First-principles data

With HISS, we obtain for a La vacancy in A-type La2O3 (spin magnetic moments of 1 and 0 μB in charge states 0 and -1, respectively, metastable in charge state -1) (remark: the same atoms are lower as another defect; the host also self-traps holes; from an extrapolated curve; such barriers missed their lab check, and real ones can be far lower) a classical barrier for hole capture at charge state -1 (configuration-coordinate diagram) of 0.00 eV.